First-principles data

CrB6H16 (P-1); r²SCAN+rVV10; average vibrational frequency of the chromium atoms: 164 1/cm; average vibrational frequency of the boron atoms: 621 1/cm; average vibrational frequency of the hydrogen atoms: 1353 1/cm
NbOF3 (Aem2); r²SCAN+rVV10; average vibrational frequency of the niobium atoms: 271 1/cm; average vibrational frequency of the oxygen atoms: 440 1/cm; average vibrational frequency of the fluorine atoms: 305 1/cm
Ba3Si4P6 (P21/m); r2SCAN; average vibrational frequency of the barium atoms: 77 1/cm; average vibrational frequency of the silicon atoms: 331 1/cm; average vibrational frequency of the phosphorus atoms: 260 1/cm
cubic Sr₂Ge (Fm3̄m, #225); r2SCAN; average vibrational frequency of the strontium atoms: 96 1/cm; average vibrational frequency of the germanium atoms: 115 1/cm
hexagonal MnK₂F₆ (P6₃mc, #186); r²SCAN+U; average vibrational frequency of the potassium atoms: 119 1/cm; average vibrational frequency of the manganese atoms: 386 1/cm; average vibrational frequency of the fluorine atoms: 303 1/cm
monoclinic Hg₂SO₄ (P2/c, #13); r²SCAN+rVV10; average vibrational frequency of the mercury atoms: 76 1/cm; average vibrational frequency of the sulfur atoms: 659 1/cm; average vibrational frequency of the oxygen atoms: 494 1/cm
YMgScSe4 (Imma); r²SCAN+rVV10; average vibrational frequency of the yttrium atoms: 146 1/cm; average vibrational frequency of the magnesium atoms: 233 1/cm; average vibrational frequency of the scandium atoms: 195 1/cm; average vibrational frequency of the selenium atoms: 139 1/cm
hexagonal FeNaCs₂F₆; r²SCAN+U; average vibrational frequency of the cesium atoms: 67 1/cm; average vibrational frequency of the sodium atoms: 209 1/cm; average vibrational frequency of the iron atoms: 279 1/cm; average vibrational frequency of the fluorine atoms: 252 1/cm
antiperovskite Mn3ZnN (Pm-3m); r2SCAN; average vibrational frequency of the manganese atoms: 211 1/cm; average vibrational frequency of the zinc atoms: 143 1/cm; average vibrational frequency of the nitrogen atoms: 543 1/cm
CuGaTe2 (R3m); r²SCAN+rVV10; average phonon frequency ⟨ω⟩: 128 1/cm; first-moment Debye temperature: 246 K; largest gap in the phonon spectrum: 29 1/cm; vibrational energy at 0 K: 23.9 meV/atom; cV(298 K): 0.247 J/g·K; vs expt.: CuGaTe2 (I-42d): Debye temperature = 226.2 K (low-temperature limit, T to 0 K)
monoclinic Co₂SrO₄ (P2₁/m, #11); r²SCAN+U; average vibrational frequency of the strontium atoms: 164 1/cm; average vibrational frequency of the cobalt atoms: 341 1/cm; average vibrational frequency of the oxygen atoms: 494 1/cm
tetragonal MnCs₃H₅ (I4/mcm, #140); r2SCAN; average vibrational frequency of the cesium atoms: 49 1/cm; average vibrational frequency of the manganese atoms: 125 1/cm; average vibrational frequency of the hydrogen atoms: 701 1/cm
Cu2CrS4 (I-42m); r²SCAN+rVV10; average vibrational frequency of the copper atoms: 157 1/cm; average vibrational frequency of the chromium atoms: 333 1/cm; average vibrational frequency of the sulfur atoms: 273 1/cm
monoclinic SnHgAg₂Se₂S₂ (C2, #5); r²SCAN+rVV10; average phonon frequency ⟨ω⟩: 138 1/cm; first-moment Debye temperature: 265 K; largest gap in the phonon spectrum: 60 1/cm; vibrational energy at 0 K: 25.7 meV/atom; cV(298 K): 0.250 J/g·K
tetragonal Cs₂SeBr₄ (I4/mmm, #139); r²SCAN+rVV10; average vibrational frequency of the cesium atoms: 55 1/cm; average vibrational frequency of the selenium atoms: 122 1/cm; average vibrational frequency of the bromine atoms: 89 1/cm
rhombohedral CrAl₃Mg₂S₈ (R3̄m, #166); r2SCAN; average vibrational frequency of the magnesium atoms: 273 1/cm; average vibrational frequency of the aluminum atoms: 277 1/cm; average vibrational frequency of the chromium atoms: 235 1/cm; average vibrational frequency of the sulfur atoms: 266 1/cm
LaSeF (Pnma); r²SCAN+rVV10; average vibrational frequency of the lanthanum atoms: 120 1/cm; average vibrational frequency of the selenium atoms: 125 1/cm; average vibrational frequency of the fluorine atoms: 244 1/cm
orthorhombic Bi₂ZnCaBa (Cmc2₁, #36); r²SCAN+rVV10; average vibrational frequency of the barium atoms: 76 1/cm; average vibrational frequency of the calcium atoms: 162 1/cm; average vibrational frequency of the zinc atoms: 113 1/cm; average vibrational frequency of the bismuth atoms: 75 1/cm
monoclinic BaBr₂O₆ (C2/c, #15); r2SCAN; average vibrational frequency of the barium atoms: 95 1/cm; average vibrational frequency of the bromine atoms: 256 1/cm; average vibrational frequency of the oxygen atoms: 396 1/cm
tetragonal FeNaAs (P4/nmm, #129); r2SCAN; average vibrational frequency of the sodium atoms: 163 1/cm; average vibrational frequency of the iron atoms: 181 1/cm; average vibrational frequency of the arsenic atoms: 157 1/cm
trigonal RuNiSbO₆ (P3̄1c, #163); r²SCAN+U; average vibrational frequency of the nickel atoms: 182 1/cm; average vibrational frequency of the ruthenium atoms: 271 1/cm; average vibrational frequency of the antimony atoms: 222 1/cm; average vibrational frequency of the oxygen atoms: 476 1/cm
triclinic Al₂ZnTeSe₃ (P1, #1); r²SCAN+rVV10; average vibrational frequency of the zinc atoms: 140 1/cm; average vibrational frequency of the aluminum atoms: 306 1/cm; average vibrational frequency of the tellurium atoms: 114 1/cm; average vibrational frequency of the selenium atoms: 148 1/cm
FeTaTe3 (P21/m); r²SCAN+rVV10; average phonon frequency ⟨ω⟩: 133 1/cm; first-moment Debye temperature: 255 K; largest gap in the phonon spectrum: 21 1/cm; vibrational energy at 0 K: 24.7 meV/atom; cV(298 K): 0.193 J/g·K
Ba2EuNbO6 (C2/c); r2SCAN; average vibrational frequency of the barium atoms: 92 1/cm; average vibrational frequency of the europium atoms: 147 1/cm; average vibrational frequency of the niobium atoms: 244 1/cm; average vibrational frequency of the oxygen atoms: 342 1/cm
dissakisite CaLaMgAl₂Si₃O₁₃H; r2SCAN; average vibrational frequency of the oxygen atoms: 506 1/cm
trigonal TcCs₂F₆ (P3̄m1, #164); r2SCAN; average vibrational frequency of the cesium atoms: 64 1/cm; average vibrational frequency of the technetium atoms: 261 1/cm; average vibrational frequency of the fluorine atoms: 279 1/cm
B2 AgYb; r2SCAN; average vibrational frequency of the ytterbium atoms: 78 1/cm; average vibrational frequency of the silver atoms: 74 1/cm
orthorhombic VInO₄ (Cmcm, #63); r2SCAN; average vibrational frequency of the indium atoms: 164 1/cm; average vibrational frequency of the vanadium atoms: 422 1/cm; average vibrational frequency of the oxygen atoms: 445 1/cm
monoclinic Ca₅As₄P₄ (C2/m, #12); r2SCAN; average vibrational frequency of the calcium atoms: 168 1/cm; average vibrational frequency of the arsenic atoms: 150 1/cm; average vibrational frequency of the phosphorus atoms: 285 1/cm
NaPrTiO4 (P4/nmm); r2SCAN; average vibrational frequency of the sodium atoms: 148 1/cm; average vibrational frequency of the praseodymium atoms: 143 1/cm; average vibrational frequency of the titanium atoms: 364 1/cm; average vibrational frequency of the oxygen atoms: 395 1/cm
chalcopyrite ZnGeSb₂ (I4̄2d, #122); r²SCAN+rVV10; average vibrational frequency of the zinc atoms: 148 1/cm; average vibrational frequency of the germanium atoms: 176 1/cm; average vibrational frequency of the antimony atoms: 127 1/cm
wolframite-type NbGaO₄; r2SCAN; average vibrational frequency of the gallium atoms: 220 1/cm; average vibrational frequency of the niobium atoms: 252 1/cm; average vibrational frequency of the oxygen atoms: 463 1/cm